Simulation summary

HSE06 run on TiCu3 [Pm-3m] (remark: doubtful) finished: highest zone-center phonon frequency of the computed cell = 245.2 cm⁻¹
BEEF-vdW run on W2IrNi [Pmm2], -1.5% uniaxial strain along [100] finished: V/N = 14 A^3/atom
LDA run on GeP [No. 166] finished: DOS near E_F (about ±0.2 eV) = 0.076 states/eV per atom
r2SCAN run on CaMn2P2 [No. 164], uniaxially strained by -1.5% along [0001] finished: calculated energy band gap = 0.0 eV
PBEsol run on VWAgPt [No. 47] finished: lowest optical phonon frequency at Γ (imaginary shown as negative) = 85.39 cm⁻¹
MACE-MPA-0 (machine-learned potential) run on InGa2BSb4 [No. 160] finished: incompressibility = 49 GPa
r2SCAN run on Sr2Sc2O5 [No. 12], in the unit cell of Ba2Sc2O5 finished: static dielectric constant = 22
LDA run on HfSn2O6 [No. 162], uniaxially strained by -1.2% along [0001] finished: lowest optical phonon frequency at Γ (imaginary shown as negative) = 82.20 cm⁻¹
optB88-vdW run on OsPdBi [No. 216] (remark: without LO-TO splitting) finished: highest optical phonon frequency at Γ = 163 cm⁻¹
MS-PBEl run on Si4C3Ge [P-43m], -3% biaxial strain in the (001) plane (remark: doubtful: the k-mesh, or the interpolation on it, may be too coarse) finished: DOS near E_F (about ±0.2 eV) = 0.138 states/eV per atom
N12 run on Ca2AlVO6 [No. 225] finished: G_Hill = 115.3 GPa, Young's modulus (Voigt–Reuss–Hill average) = 288.9 GPa, elastic constant C11 = 326.1 GPa, elastic constant C12 = 128.5 GPa, elastic constant C44 = 127.9 GPa
DD-r2SCANH run on Ca2HgI4 [No. 166] finished: calculated direct gap E_g,dir = 5.060 eV
r2SCAN run on In3GaSb4 [I-42m] finished: V/N = 34 A^3/atom
optPBE-vdW run on Ti2AlSiGe [Imm2] finished: V/N = 16 A^3/atom
GFN1-xTB (tight binding) run on zincblende Sn0.5Ge0.5, (001) plane strained biaxially by +4.5%, remaining dimensions unchanged finished: E_strain = 45.43 meV per atom, direction-averaged in-plane stress σ_ip (positive for tension) = 5.196 GPa
r2SCAN run on ordered Mg0.2Zn0.8S [No. 160] (remark: doubtful) finished: lattice contribution to the c-axis thermal conductivity at 300 K = 13.63 W/(m K)
v2-sregTM run on Pd2LiSn [No. 225] finished: DOS near E_F (about ±0.2 eV) = 0.399 states/eV per atom, mean carrier speed at the Fermi energy = 8.703 10⁵ m/s
r2SCAN run on ZrTi2Pt3Si3 [P3m1], +1% biaxial strain in the (0001) plane finished: calculated direct gap E_g,dir = 1.625 eV
r2SCAN-L run on YHfNi [No. 129] finished: formation energy per atom = -0.3 eV/atom
vdW-DF-C09 run on Pd2Ni [No. 139], uniaxially strained by +2% along [001] finished: net magnetization = 0.5 Bohr magnetons per atom
PBEsol run on YLuO2H2 [No. 115], in the unit cell of LaYO2H2 finished: static dielectric constant = 26
r2SCAN+D3(BJ) run on LaFBr2 [P63/mmc], +1.5% uniaxial strain along [11-20] finished: lowest optical phonon frequency at Γ (imaginary shown as negative) = 17.25 cm⁻¹
HSE06 run on TaMn [Pm-3m] finished: DOS near E_F (about ±0.2 eV) = 0.175 states/eV per atom, mean carrier speed at the Fermi energy = 8.395 10⁵ m/s
r2SCAN+D4+SOC run on ordered Ba0.5Sr0.5AuP [No. 164] finished: V/N = 24 A^3/atom